Calculated properties

SbNO (I2₁2₁2₁, no. 24) by hybrid DFT (HSE06) → density 4.088 g/cm³, mean distance to the nearest neighbour 1.919 Å, lattice constant a 5.353 Å, lattice constant b 5.830 Å, lattice constant c 7.900 Å, mean distance from the Sb site to its 4 nearest neighbours 1.920 Å